DFT results

When a W(Si) center in zinc blende SiGe (an ordered alloy, charge 0, spin 1, about Td symmetry, nucleus: Ge with 3 Si at 2.40 Å and 1 W at 2.49 Å, 2.49 Å from the atom with the most spin, mean of 4 alike) is calculated with DD-PBE0 on HSE06 geometries (remark: the isotropic part lacks core polarization), the isotropic hyperfine coupling A_iso of the ⁷³Ge nucleus is 13.0 MHz and the uniaxial part (A∥ − A_iso)/2 of the Ge-73 hyperfine tensor is 0.61 MHz.

We ran DD-PBE0 on HSE06 geometries on the N(O)–V(O) pair in rutile germanium dioxide (P42/mnm) (charge 0, spin 1/2, about C2v symmetry, nucleus: Ge with 1 N at 1.88 Å and 5 O at 1.90 to 1.98 Å, 6.25 Å from the atom with the most spin) (remark: this charge is never the stable one; the isotropic part lacks core polarization) and found that its isotropic hyperfine coupling A_iso of the ⁷³Ge nucleus is -61.8 MHz and its uniaxial part (A∥ − A_iso)/2 of the Ge-73 hyperfine tensor is -1.52 MHz.

We ran r2SCAN on HSE06 geometries on the N(Ge)–Si(Ge) pair in diamond-cubic germanium (at the measured lattice, charge 0, spin 1/2, about Cs symmetry, nucleus: Ge with 4 Ge at 2.45 Å, 6.16 Å from the atom with the most spin) (remark: the isotropic part lacks core polarization) and found that its isotropic hyperfine coupling A_iso of the ⁷³Ge nucleus is -10.3 MHz and its uniaxial part (A∥ − A_iso)/2 of the Ge-73 hyperfine tensor is -1.12 MHz.

We ran DD-PBE0 on HSE06 geometries on the Be(Al)–Ge(Al) pair in wurtzite aluminum nitride (charge -1, spin 1/2, about Cs symmetry, nucleus: Ge with 4 N at 1.95 to 2.00 Å, part of the defect and with the most spin) (remark: this charge is never the stable one; the isotropic part lacks core polarization) and found that its isotropic hyperfine coupling A_iso of the ⁷³Ge nucleus is -496 MHz and its uniaxial part (A∥ − A_iso)/2 of the Ge-73 hyperfine tensor is -8.66 MHz.